Simulation summary

BaPtSi3 in I4mm by DFT-PBE → magnetic moment 0.00 μB per atom